MgPd6Zn5 in Cmmm, No. 65 | r²SCAN | avg. Bader charge (Mg): 1.60 e | avg. Bader charge (Pd): -0.62 e | avg. Bader charge (Zn): 0.42 e
Ag8P in I4/mmm, No. 139 | r²SCAN | avg. Bader charge (Ag): 0.06 e | avg. Bader charge (P): -0.49 e
VFeAl in I4mm, No. 107 | r²SCAN | avg. Bader charge (V): 0.52 e | avg. Bader charge (Fe): -1.14 e | avg. Bader charge (Al): 0.62 e
CeU3O8 in Cmmm, No. 65 | r2SCAN+U | avg. Bader charge (Ce): 2.22 e | avg. Bader charge (U): 2.70 e | avg. Bader charge (O): -1.29 e
Ca3Au6Zn5 in Pmmn | r²SCAN | avg. Bader charge (Ca): 1.45 e | avg. Bader charge (Au): -0.92 e | avg. Bader charge (Zn): 0.23 e
Ca2Ga7Al in P-4m2, No. 115 | r²SCAN | avg. Bader charge (Ca): 1.41 e | avg. Bader charge (Ga): -0.55 e | avg. Bader charge (Al): 1.06 e
SrPdPtBi2 in P21/m, No. 11 | r2SCAN+rVV10 | avg. Bader charge (Sr): 1.45 e | avg. Bader charge (Pd): -0.62 e | avg. Bader charge (Pt): -1.14 e | avg. Bader charge (Bi): 0.16 e
ScNiCu2 in I4/mmm, No. 139 | r²SCAN | avg. Bader charge (Sc): 1.51 e | avg. Bader charge (Ni): -0.67 e | avg. Bader charge (Cu): -0.42 e
La5ZnSe4 in I4/mmm | r2SCAN+rVV10 | avg. Bader charge (La): 1.49 e | avg. Bader charge (Zn): -1.40 e | avg. Bader charge (Se): -1.51 e
Y2ZnRhO6 in P21/c, No. 14 | r²SCAN | avg. Bader charge (Y): 2.25 e | avg. Bader charge (Zn): 1.37 e | avg. Bader charge (Rh): 1.55 e | avg. Bader charge (O): -1.24 e
CeAc3N4 in Pmn21, No. 31 | r²SCAN | avg. Bader charge (Ce): 1.79 e | avg. Bader charge (Ac): 1.91 e | avg. Bader charge (N): -1.88 e
La2NiIr3Si4 in P-4m2 | r²SCAN | avg. Bader charge (La): 1.60 e | avg. Bader charge (Ni): -0.22 e | avg. Bader charge (Ir): -1.88 e | avg. Bader charge (Si): 0.67 e
CaBi2O4 in C2/m, No. 12 | r2SCAN+rVV10 | avg. Bader charge (Ca): 1.58 e | avg. Bader charge (Bi): 1.82 e | avg. Bader charge (O): -1.31 e
Mg3Cu2Ga9 in Immm, No. 71 | r²SCAN | avg. Bader charge (Mg): 1.58 e | avg. Bader charge (Cu): -0.38 e | avg. Bader charge (Ga): -0.44 e
LuNiSn4 in Cmmm, No. 65 | r²SCAN | avg. Bader charge (Lu): 1.50 e | avg. Bader charge (Ni): -0.43 e | avg. Bader charge (Sn): -0.27 e
YSc3Ga2 in Immm, No. 71 | r²SCAN | avg. Bader charge (Y): 1.39 e | avg. Bader charge (Sc): 1.19 e | avg. Bader charge (Ga): -2.48 e